First-principles data

Within DFT (r2SCAN), magnesium orthotellurate (Mg₃TeO₆) (space group R3̄) is found to have an ion-clamped dielectric constant (r²SCAN) of 3.12.